Computed values

## rhombohedral TiSnMn2O6 (space group R3)
PBEsol results
conduction-band effective mass: 0.43 m₀

## monoclinic Ni2Pt3Co (space group P2/m)
PET-OMat-S (machine-learned potential) results
enthalpy of formation: -0.1 eV per atom